Q: What does PET-OMat-S (machine-learned potential) give for Nb2CN (space group No. 227)?
A: The V/N is 11 A^3/atom.

Task: estimate the PBE result for ScZnTlC2 (space group No. 115).
Answer: V/N 17 A^3/atom

Q: What does PBEsol give for Ti3TaSi4 (space group No. 47) (-3.6% [001] uniaxial strain)?
A: The V/N is 14 A^3/atom.

Task: estimate the PET-MAD-S 1.6 (machine-learned potential) result for Pt2Ge (space group No. 194) (remark: doubtful: it relaxed to a cell whose proportions differ from the given one's by over 8%).
Answer: V/N 15 A^3/atom

Task: estimate the PBE result for Si7C4Ge3 (space group No. 8) (+3% [001] uniaxial strain).
Answer: V/N 15 A^3/atom

Task: estimate the MS2 result for Li6MgI8 (space group No. 225).
Answer: V/N 28 A^3/atom

Q: What does LDA give for Al2SbAs (space group No. 115)?
A: The V/N is 25 A^3/atom.

Q: What does MACE-MPA-0 (machine-learned potential) give for Pt5CdAs (space group P4/mmm)?
A: The V/N is 17 A^3/atom.